Computed values

## reaction Ni(Me-amd)2* → Ni(CH3NC(CH3)NCH2)(Me-amd)* + H* on Al/Ni-terminated NiAl(110) precovered with 12.2 Al per nm², 1.64 nm² cell, Me-amd: N,N'-dimethylacetamidinate
r²SCAN+rVV10//rev-vdW-DF2 results
remark: the same calculation in rev-vdW-DF2 missed its lab check on clean surfaces' barriers; the surface itself rearranges
energy of the transition state relative to the gas-phase reactant: -3.13 eV

## aqueous reaction of HF$_{2}$⁻ and NH$_{4}$⁺ with Si(NH$_{2}$)$_{2}$F-NHSiH$_{3}$ (a model cluster for Si3N4) that breaks the Si–N bond, associative reaction path, 1 M etchant as a preformed complex, 3 added explicit waters
ωB97M-V/SMD//B3LYP-D4 results
remark: this method missed its lab check; probably overstates the barrier, as another protonated group would leave first; another path, with a much lower barrier, may be taken instead; ωB97M-V's Si-N barriers are far below those from measured etch rates
gas-phase electronic part of the Gibbs energy barrier at 25 °C: -3.7 kJ/mol
continuum solvation part of the Gibbs energy barrier at 25 °C: 49.8 kJ/mol
zero-point part of the Gibbs energy barrier at 25 °C: -10.0 kJ/mol
thermal enthalpy part of the Gibbs energy barrier at 25 °C: -4.6 kJ/mol
entropic (-TΔS) part of the Gibbs energy barrier at 25 °C: 12.2 kJ/mol

## amorphous Ga2O3, Ga atom (neighbours O at 1.83, 1.84 and 1.94 Å; H at 1.54 Å; nearest metal Ga at 2.91 Å; 1.54 Å from the defect) at interstitial H (charge -1; as H on metal; nearest metals Ga at 1.5 Å, Ga at 2.6 Å, Ga at 3.4 Å, Ga at 3.4 Å and Ga at 3.5 Å)
LAK on r²SCAN geometries results
remark: such values missed their lab check; a learned potential made the glass; usually not the lowest form at this charge
quadrupole coupling C_Q of ⁷¹Ga: -25.1 MHz
field-gradient asymmetry η: 0.77

## AlN, v$_\text{Al}$-S$_\text{N}$ pair, ground-state configuration in each charge state
r²SCAN results
remark: not checked against measurements
lowest principal value of the elastic dipole (positive if it expands the crystal) (charge -1, Fermi level at the valence band top): 8.3 eV
middle principal value of the elastic dipole (positive if it expands the crystal) (charge -1, Fermi level at the valence band top): 16.0 eV
highest principal value of the elastic dipole (positive if it expands the crystal) (charge -1, Fermi level at the valence band top): 19.8 eV

## amorphous In-Zn oxide (In:Zn = 2:1), O atom (neighbours Zn at 1.98 Å (which has 4 O), In at 2.07 Å (6 O), In at 2.25 Å (6 O)), defect-free, quenched sample 7, 1 eV broadening, energy scale calibrated to ZnO's measured peak
r²SCAN with a full core hole results
remark: not checked against measurements; a learned potential made the glass
peak cross-section of the O K-edge absorption (1st of 3 peaks): 0.94 Mb
peak cross-section of the O K-edge absorption (2nd of 3 peaks): 0.79 Mb
peak cross-section of the O K-edge absorption (3rd of 3 peaks): 0.81 Mb

## Re_5 on θ-TaN(0001) terminated by 1 ML NH at the next N sites, lowest-energy structure found, unreacted with the surface
GGA-PBEsol results
remark: the same calculation in r2SCAN+rVV10 missed its lab check; rests on an intact structure that is metastable against reacting with the surface; an idealized termination
binding energy per atom against isolated adatoms (positive if bound): 1.35 eV
energy to detach one atom as an isolated adatom: 1.83 eV
energy per atom relative to the bulk metal: 3.36 eV
binding energy per atom against free atoms (positive if bound): 5.43 eV
energy to split into adsorbed clusters of 3 and 2 atoms: 1.40 eV

## the reaction SiCl4* → SiCl3* + Cl* on Si-terminated CoSi2(111) precovered with 1.8 PF3 per nm², 1.12 nm² cell
harmonic transition-state theory on optB88-vdW//rev-vdW-DF2 results
remark: the same calculation in rev-vdW-DF2 missed its lab check on clean surfaces' barriers; may be too fast, as any rise to the separated fragments isn't counted
log10 of the forward rate constant in s⁻¹ (200 °C): -1.5
log10 of the forward rate constant in s⁻¹ (300 °C): 1.0
log10 of the forward rate constant in s⁻¹ (400 °C): 2.7
log10 of the reaction probability per collision from the gas (300 °C, if the layer doesn't block it): -9.4

## individual Hf adatom at the Al(111) B-step with triangular microfacets
transition-state theory on r²SCAN+rVV10 results
remark: this method missed its lab check on barriers; the adatom is metastable, as it's lower once it enters or rearranges the surface
rate per path of descending the step by a hop (25 °C): 4.4e-06 s⁻¹
rate per path of descending the step by a hop (100 °C): 0.015 s⁻¹
rate per path of descending the step by a hop (250 °C): 160 s⁻¹
rate per path of descending the step by a hop (400 °C): 27000 s⁻¹